DFT-PBEsol gives the band of the Mo-N stretch of NH2 bonded to Mo (mixed with the wag of NH2 bonded to Mo; one mode per cell) at the reacting site after the step O-MoCl4* + NH3 → O-MoCl3(NH2)* + HCl (earlier: MoCl5 binds at O-H and loses Cl as HCl) on α-cristobalite SiO2(101) with 4.9 single silanols per nm² (1.6 nm² cell) (remark: the product may have lower forms) a mean length of the stretching bonds of 1.911 Å. r2SCAN+rVV10//rev-vdW-DF2 predicts that the reaction Ru(cyclo[C(CH2CH2)CHCHCHCH])(dmpd)* → Ru(dmpd)* + cyclo[C(CH2CH2)CHCHCHCH]* on Ru(10-11) (dmpd: 2,4-dimethylpentadienyl) (remark: the same calculation in rev-vdW-DF2 missed its lab check) has an activation barrier from the adsorbed reactant of 0.27 eV. LAK on r2SCAN geometries gives a Zn atom (bonded to 3 O; to 4 O without the defect; 2.28 Å from the defect) at an O vacancy holding one H (charge +1; as H on metal; the missing O was bonded to 1 Ga and 2 Zn; nearest metals Zn at 1.9 Å, Ga at 1.9 Å, Zn at 2.3 Å, Zn at 3.5 Å and In at 3.6 Å) in amorphous In-Ga-Zn oxide (In:Ga:Zn = 1:1:4) (remark: such values missed their lab check; a learned potential made the glass) a quadrupole coupling C_Q of ⁶⁷Zn of 47.3 MHz. LAK on r2SCAN geometries gives an In atom (bonded to 5 O; 3.37 Å from the defect) at an O vacancy (charge +2; the missing O was bonded to 2 In and 2 Zn; nearest metals In at 2.0 Å, Zn at 2.3 Å, Zn at 2.3 Å, In at 3.0 Å and Zn at 3.4 Å) in amorphous multicomponent oxide with In, Ga and Zn cations in a mole ratio of 3:1:1 (remark: such values missed their lab check, which had only other elements; a learned potential made the glass; includes a lasting rearrangement of the glass; the sign means little, as η is near 1) a quadrupole coupling C_Q of ¹¹⁵In of -136 MHz.